DFT results

Mg2IrIn (No. 119) was studied in r2SCAN meta-GGA, where its calculated band gap equals 0.0 eV. Within HSE06 hybrid DFT, POCl3 (No. 62) is found to have a calculated band gap of 6.2 eV. Sr3Th3PuN8 (R-3m) was studied in r2SCAN meta-GGA, where its calculated band gap equals 0.7 eV. Cs3ScV2O8 (No. 164) was studied in r2SCAN meta-GGA, where its calculated band gap equals 3.5 eV. Ag2SiSe3 (No. 36) was studied in r2SCAN+rVV10, where its calculated band gap equals 0.9 eV. C4H10DyN3O12 (No. 2) was studied in r2SCAN+rVV10 (remark: 4f levels left out), where its calculated band gap equals 3.7 eV. Within HSE06 hybrid DFT, Ti3Pd4As4 (No. 121) is found to have a calculated band gap of 1.1 eV. Within HSE06 hybrid DFT, InNbO4 (Cmmm) is found to have a calculated band gap of 3.6 eV. Rb2SrU2O7 (No. 139) was studied in HSE06 hybrid DFT, where its calculated band gap equals 3.8 eV. Within HSE06 hybrid DFT, SrCa2Cl6 (P-31m) is found to have a calculated band gap of 7.0 eV. Within HSE06 hybrid DFT, K3Sn5Cl3F10 (No. 63) is found to have a calculated band gap of 4.0 eV. Within HSE06 hybrid DFT, BaEuMnS3 (No. 63) is found to have a calculated band gap of 1.0 eV. Within r2SCAN meta-GGA, Mg8RhIn5 (No. 82) is found to have a calculated band gap of 0.0 eV. K4Ru(NO2)6 (potassium hexanitroruthenate(II)) (No. 148) was studied in r2SCAN meta-GGA, where its calculated band gap equals 2.8 eV. Within HSE06 hybrid DFT, BiPd2O4 (No. 88) is found to have a calculated band gap of 0.0 eV. Within r2SCAN meta-GGA, K3ScU2O9 (No. 164) is found to have a calculated band gap of 2.1 eV. Within HSE06 hybrid DFT, CdGaCl5 (C2/c) is found to have a calculated band gap of 4.1 eV. Cu2Co3MnO8 (No. 212) was studied in HSE06 hybrid DFT, where its calculated band gap equals 0.0 eV. Within HSE06 hybrid DFT, CuSO3 (No. 12) is found to have a calculated band gap of 2.8 eV. Within r2SCAN meta-GGA, Y4Co3Cu (No. 25) is found to have a calculated band gap of 0.0 eV. Ba2SiO4 (barium orthosilicate) (No. 62) was studied in HSE06 hybrid DFT, where its calculated band gap equals 4.5 eV. Ag6TaVS8 (No. 115) was studied in HSE06 hybrid DFT, where its calculated band gap equals 1.9 eV. Within r2SCAN meta-GGA, CsRbNpO4 (No. 107) is found to have a calculated band gap of 1.7 eV. BaNiPuS3 (No. 63) was studied in HSE06 hybrid DFT, where its calculated band gap equals 0.0 eV.